Calculated properties

Boltzmann equation in r²SCAN run on O6Rh2W (P-31m), temperature: 300 finished: Tr(κ_L)/3 (r2SCAN, T = 300 K) = 31.0 W/m-K, smallest eigenvalue of the κ_L tensor at room temperature (r2SCAN-BTE) = 27.86 W/m-K, κ_ph anisotropy ratio (max/min, 300 K, r2SCAN-BTE) = 1.17, mean relative spectral width of the phonon modes at room temperature from Boltzmann transport theory at the r²SCAN level = 0.80 %, coherence fraction κ_C/(κ_P + κ_C) at room temperature from r2SCAN BTE calculations = 1.00 %
r²SCAN run on Ho6IrO12 (R-3) (remark: without scattering by spins) finished: BTE-calculated LTC along the a axis at room temperature using r2SCAN = 4.25 W/m-K, b-axis lattice thermal conductivity at room temperature from the Boltzmann transport equation with r2SCAN = 4.25 W/m-K, c-axis lattice thermal conductivity at room temperature from the Boltzmann transport equation with r2SCAN = 5.66 W/m-K, isotope-pure κ_ph at room temperature, averaged over directions (BTE, r2SCAN) = 4.72 W/m-K, largest principal value of the r2SCAN BTE lattice thermal conductivity tensor at room temperature = 5.66 W/m-K
r²SCAN, from the optical spectrum run on LaOSb2 (Pmn2_1) finished: Drude plasma energy ħω_p = 1.95 eV
r²SCAN+DMFT at 600 K with no U on the anions run on CuC5O2N2H3Br (Pmc21), double counting: following, kelvin: 600, wavelength: 633 finished: computed paramagnetic-state gap in the dynamical mean-field theory calculation of optical properties = 0.0 eV, DMFT reflectance at 633 nm = 11 %
r²SCAN run on Mg2O12Si5 (C222) finished: net magnetic moment μ = 0.00 μB per atom
r²SCAN run on H2N6Zr7 (P6_3/mmc) finished: bulk modulus B_0 = 236 GPa
HSE06 run on CdMgTe2 (R3m) finished: computed E_g^dir = 2.22 eV, computed band gap in the presence of spin-orbit coupling = 1.93 eV
perturbation theory (r²SCAN) run on copper antimony ditelluride (CuSbTe2) (P3m1) finished: high-frequency dielectric constant used as input to AMSET = 34.7